[HISS] BaCuInSi2 [I-4m2], on the lattice of BaCuAlSi2: frequency of the lowest Γ-point optical mode (negative values denote imaginary frequencies) = -26.26 cm-1
[r²SCAN] tetragonal RbCuC₂ [P4/mmm]: frequency of the lowest Γ-point optical mode (negative values denote imaginary frequencies) = 42.94 cm-1, average high-frequency dielectric constant = 3.617, n_avg (long-wavelength limit, mean over directions) = 1.902, birefringence (ne − no) = 0.731
[GGA-PBEsol] orthorhombic In₂Ga₂AsP₃ [Pmm2]: frequency of the lowest Γ-point optical mode (negative values denote imaginary frequencies) = 54.79 cm-1, Tr(κL)/3 at 300 K = 25.71 W/mK, directionally averaged lattice thermal conductivity at 300 K without isotope scattering = 26.08 W/mK
[r²SCAN] orthorhombic Ta₅Ru [Cmmm]: frequency of the lowest Γ-point optical mode (negative values denote imaginary frequencies) = 104.1 cm-1
[HSE06] tetragonal Nb₂MoZn [P4/mmm]: frequency of the lowest Γ-point optical mode (negative values denote imaginary frequencies) = 137.3 cm-1
[PET-OMat-S (machine-learned potential)] orthorhombic Hf₂MoN [Immm]: frequency of the lowest Γ-point optical mode (negative values denote imaginary frequencies) = 113.4 cm-1
[PET-OMat-S (machine-learned potential)] InMnSn [P4/nmm]: frequency of the lowest Γ-point optical mode (negative values denote imaginary frequencies) = 58.79 cm-1
[PET-MAD-S 1.6 (machine-learned potential)] monoclinic Sc₄CSeS₂ [P2/m]: frequency of the lowest Γ-point optical mode (negative values denote imaginary frequencies) = 131.7 cm-1
[r²SCAN] rhombohedral CuInAl₃GaS₈ [R3m]: frequency of the lowest Γ-point optical mode (negative values denote imaginary frequencies) = 98.87 cm-1
[r²SCAN] trigonal InGaTe [P3m1], +1% uniaxial strain along [0001]: frequency of the lowest Γ-point optical mode (negative values denote imaginary frequencies) = 65.28 cm-1
[GGA-PBEsol] cubic VRhSb [F4̄3m], at 7.5 GPa: frequency of the lowest Γ-point optical mode (negative values denote imaginary frequencies) = 219.0 cm-1
[SevenNet-l3i5 (machine-learned potential)] tetragonal AgHg₂GaSe₄ [I4̄2m]: frequency of the lowest Γ-point optical mode (negative values denote imaginary frequencies) = 22.57 cm-1